| compound | space group | method | remark | longitudinal sound speed in the polycrystalline material [km/s] | aggregate shear-wave velocity V<sub>S</sub> [km/s] | elastic Debye temperature θ<sub>D</sub> [K] |
|---|---|---|---|---|---|---|
| Al<sub>2</sub>HfIn<sub>2</sub>V<sub>2</sub> | No. 44 | HSE06 | - | 5.294 | 2.937 | 376.8 |
| As<sub>2</sub>Ga<sub>4</sub>PSb | No. 82 | GFN1-xTB (tight binding) | - | 4.471 | 2.415 | 275.4 |
| Ag<sub>7</sub>Cu | No. 225 | GFN1-xTB (tight binding) | - | 3.892 | 1.592 | 203.3 |
| LaCoRh | Imma | PBEsol | not the ground state | 4.200 | 1.815 | 238.2 |
| half-Heusler GeHfPt | - | PET-OMAD-S (machine-learned potential) | - | 4.248 | 2.121 | 265.6 |
| AgCu<sub>4</sub>Sn | No. 216 | MACE-MPA-0 (machine-learned potential) | - | 3.835 | 1.873 | 254.9 |
| Ir<sub>4</sub>La<sub>2</sub>Nb<sub>3</sub>Ta | No. 21 | PBEsol | - | 4.433 | 2.126 | 259.1 |
| VMnFeSn | F-43m | HSE06 | - | 6.781 | 3.922 | 553.6 |
| N<sub>2</sub>PRb | No. 227 | PET-MAD-S 1.6 (machine-learned potential) | - | 8.733 | 5.213 | 728.9 |
| Co4Al4SiGe | C2/m | PBEsol | - | 7.214 | 4.126 | 581.9 |
| RhCuAg4 | Pmmm | PBEsol | - | 4.298 | 1.960 | 265.2 |
| Sc6B2InSn | Fm-3m | PBEsol | - | 6.328 | 3.925 | 477.0 |